DFT results

HSE06 run on ZrTi3O8 (Cm) finished: computed E_g = 4.37 eV
PBE0@PBE run on In3Al2BN6 (P31m), -0.5% uniaxial strain along [0001] finished: computed E_g = 2.53 eV